copper (Cu) [No. 225], decohesion at a (111) layer of zinc atoms substituting for copper, 1 Zn per 4 primitive in-plane unit cells (planar density 4.52 × 10¹⁴ cm⁻²), electrically neutral cell, fracture plane between layers initially 2.06 Å apart; r2SCAN+rVV10 on r2SCAN geometries (remark: not checked against measurements); change in unrelaxed cleavage energy per Zn atom with respect to the pristine crystal: -0.26 eV; peak cohesive stress in unrelaxed cleavage, approximated by the stress at r2SCAN's peak-stress opening: 22.8 GPa; relative change in cohesive strength vs. the pure crystal (estimated at the r2SCAN peak-stress separation): -5.3 %
Co [P63/mmc], cleavage through a sheet of Zn on Co sites in the (0001) plane, 4.78 Zn per nm² or 1 per 4 primitive cells of the plane, neutral cell, cut between atomic planes 1.98 Å apart; PBEsol (remark: not checked against measurements); change in unrelaxed cleavage energy per Zn atom with respect to the pristine crystal: -0.66 eV; peak tensile stress in unrelaxed cleavage: 33.3 GPa; relative change in peak traction with respect to the pure crystal: -8.3 %